First-principles data

When CaMg3Zn [P21/m] is calculated with DFT (r2SCAN), the DOS near E_F (about ±0.2 eV) is 0.478 states/eV per atom.
When the (11-20) As1 Bi2 Se1 surface [R-3m, #166] (10.2-Å-thick slab) is calculated with DFT (LDA), the DOS near E_F (about ±0.2 eV) is 0.219 states/eV per atom.
When the (100) surface of ZrIrP [Pnma] (6.5 Å film) is calculated with optB88-vdW, the DOS near E_F (about ±0.2 eV) is 0.538 states/eV per atom.
We ran DFT-PBEsol on the (110) Co4 Mn1 Pd1 surface [P2/m, #10] (8.9-Å-thick slab) and found that its DOS near E_F (about ±0.2 eV) is 0.987 states/eV per atom, its degree of spin polarisation around E_F is -58.86 % and its maximum site-projected spin moment is 3.759 Bohr magnetons.
When the (100) Ba1 Mn1 P2 Rh1 surface [I-4m2, #119] (5.9-Å-thick slab) is calculated with SOGGA, the DOS near E_F (about ±0.2 eV) is 0.691 states/eV per atom, the degree of spin polarisation around E_F is -10.07 % and the maximum site-projected spin moment is 2.878 Bohr magnetons.
We ran vdW-DF3-opt2 on the (100) Ag1 Cu9 surface [C2/m, #12] (16.2-Å-thick slab) and found that its DOS near E_F (about ±0.2 eV) is 0.264 states/eV per atom.
We ran DFT (r2SCAN) on the (100) Co2 La1 P2 surface [P4/nmm, #129] (6.0-Å-thick slab) (remark: doubtful) and found that its DOS near E_F (about ±0.2 eV) is 0.495 states/eV per atom, its degree of spin polarisation around E_F is -28.44 % and its maximum site-projected spin moment is 1.564 Bohr magnetons.
When the (11-20) Co3 Ni1 surface [R-3m, #166] (3.7-Å-thick slab) is calculated with r²SCAN+rVV10, the DOS near E_F (about ±0.2 eV) is 0.887 states/eV per atom, the degree of spin polarisation around E_F is -71.19 % and the maximum site-projected spin moment is 2.130 Bohr magnetons.
We ran hybrid DFT (HSE06) on the (110) C1 Hf2 N3 Nb2 surface [P2/m, #10] (13.3-Å-thick slab) and found that its DOS near E_F (about ±0.2 eV) is 0.268 states/eV per atom.
We ran DFT-PBEsol on a (11-20) thin film of Pt1 Te1 Y2 (around 10 Å in thickness, indices relative to the ordered structure's axes) and found that its DOS near E_F (about ±0.2 eV) is 0.561 states/eV per atom.
We ran r²SCAN+SOC on the (010) Cu5 Pt1 Sc6 surface [Cmmm, #65] (20.5-Å-thick slab) and found that its DOS near E_F (about ±0.2 eV) is 0.700 states/eV per atom.
When the (010) Au4 Cu5 Zn1 surface [C2/m, #12] (7.7-Å-thick slab) is calculated with BLYP, the DOS near E_F (about ±0.2 eV) is 0.302 states/eV per atom.